First-principles data

We ran PBEsol ΔSCF on r2SCAN+rVV10 geometries on a C atom (in C5H7NiO2; bonded to H and 2 C) of the adsorbed product of the step O-H* + Ni(acac)2 → O-Ni(acac)* + Hacac on hydroxylated α-cristobalite SiO₂(101) (single silanols, 4.9 OH/nm²) (adsorption density 0.61 nm⁻²) (remark: its lab check passed, but had no case like this; the product may have lower forms) and found that its C 1s core ionization energy (relative to the vacuum level of the surface with no adsorbate, calibrated using one experimental peak) is 290.00 eV.